DFT results

Q: What does DFT-HSE06 give for the (10-10) surface of VNi3 in P63/mmc (8.5 Å film)?
A: The average DOS within approximately ±0.2 eV of the Fermi level is 0.363 states/eV per atom.